When a Mg substitutional on La in monoclinic LaTaO4 (in the growth regime where the defect forms most readily) is calculated with r2SCAN with HSE06 band edges (remark: further charges may be stable), the defect formation enthalpy with the Fermi energy at midgap is 1.01 eV.

We ran r2SCAN with HSE06 band edges on Al on the Y site in YAl7N8 in Cm (in the growth regime where the defect forms most readily) (remark: Its formation energy is below zero at every Fermi level, so either the crystal takes up this defect in bulk, or a competing phase that would limit it isn't listed) and found that its defect formation enthalpy with the Fermi energy at midgap is -2.54 eV.